* one Ca atom on free-standing monolayer 1H-WS2 with one S vacancy in the upper face, where it lands from above: r²SCAN+rVV10 Bader charge of Ca 1.45 e, Hirshfeld moment of Ca 0.22 μB, net spin moment 2 μB, shortest Ca-W distance 3.11 Å